First-principles data

monoclinic Ba$_{3}$O$_{2}$Cl (space group C2/m, No. 12)
functional: HSE06
calculated E$_{g}$^dir: 0.81 eV